Na2Mo2O7 (P21) by r2SCAN+rVV10 -> change of the mean refractive index with pressure 17.98 10⁻³ per GPa, largest stress-optic coefficient 37.4 per TPa, largest acousto-optic figure of merit for longitudinal sound 67.68 10⁻¹⁵ s³/kg, largest Brillouin figure n⁷p²/ρv 1137.7 10⁻⁹ m² s/kg
Li2Te (Pn-3m) by r2SCAN meta-GGA -> magnetic moment 0.00 μB per atom
padmaite (BiPdSe) by isotropic Eliashberg theory in r2SCAN -> superconducting temperature by isotropic Eliashberg theory in r2SCAN 0.2 K; vs expt.: superconducting temperature 1 K
germanium(IV) nitride (I-43d) by PBEsol, averaged at 300 K -> mean hole mass 1.84 mₑ
Sc2ZrO5 (P-1) by DFT-LDA -> static dielectric constant 20.7
SrGa₂Br₆ (Pnma) by r2SCAN meta-GGA -> formation energy -1.40 eV per atom
MgNi₃In₂ (P6/mmm) by r2SCAN meta-GGA -> phonon-limited resistivity at 300 K 11.9 μΩ cm
La2MgO4 (Cmce) by HSE06 hybrid DFT -> calculated band gap 4.67 eV
RbLa₂SbO₂ (P-3m1) by HSE06 hybrid DFT -> formation energy -2.04 eV per atom
delafossite YCuO₂ (R-3m) by r2SCAN meta-GGA -> formation energy -2.59 eV per atom
RbTeO₂F (P2₁/m) by r2SCAN with independent particles and HSE06's gap, at 589 nm -> birefringence at 589 nm, if that lies below the direct gap 0.169, refractive index at 589 nm, if that lies below the direct gap 1.73
Ba₂YVO₆ (Fm-3m) by r2SCAN meta-GGA -> magnetic moment 0.00 μB per atom